Computed values

When Hg5S4Se (I4/mmm, No. 139) is calculated with r2SCAN+rVV10, the heat of formation is -0.15 eV/atom.

We ran SCAN+rVV10 on SnZnS2 (P6_3mc, No. 186) and found that its heat of formation is -0.62 eV/atom.

We ran DFT (r2SCAN) on Na2MgGeTe4 (I-42m, No. 121) and found that its heat of formation is -0.73 eV/atom.

When Ti4VPd3 (P4/mmm, No. 123) is calculated with DFT (r2SCAN), the heat of formation is -0.40 eV/atom.

When Lu2PtPd (Fm-3m, No. 225) is calculated with PET-OMAD-S (machine-learned potential), the heat of formation is -1.10 eV/atom.

We ran DFT (r2SCAN) on Ti4ZnC2S (P-6m2) and found that its heat of formation is -1.05 eV/atom.

When SrMgZn3 (I-4m2, No. 119) is calculated with hybrid DFT (HSE06) (remark: doubtful: it includes the strain energy of another functional's geometry), the heat of formation is -0.16 eV/atom.

We ran hybrid DFT (HSE06) on CaLaAgCu (F-43m, No. 216) (remark: doubtful: it includes the strain energy of another functional's geometry) and found that its heat of formation is -0.21 eV/atom.

When KNa3Cu2As2 (Pm, No. 6) is calculated with hybrid DFT (HSE06), the heat of formation is -0.43 eV/atom.

We ran hybrid DFT (HSE06) on InGaAl2Sb4 (Cm, No. 8) and found that its heat of formation is -0.25 eV/atom.

When LiScIrSb (F-43m, No. 216) is calculated with MS2, the heat of formation is -0.83 eV/atom.

We ran hybrid DFT (HSE06) on La5TiIn2N2 (I4/mmm, No. 139) and found that its heat of formation is -0.89 eV/atom.